A Se-for-S substitution (SeS) in galena (PbS) was studied in HSE06 (remark: this method missed its lab check), where its single stable charge state of the dopant equals 0.00 e.
Within DD-RSH-CAM, a Ga-for-Al substitution (GaAl) in ordered AlSb<sub>0.5</sub>As<sub>0.5</sub> (P-4m2) (an ordered alloy) is found to have a single stable charge state of the dopant of 0.00 e.
A Bi-for-As substitution (BiAs) in ordered In<sub>0.25</sub>Al<sub>0.75</sub>As (P-43m) (an ordered alloy) was studied in HSE06, where its single stable charge state of the dopant equals 0.00 e.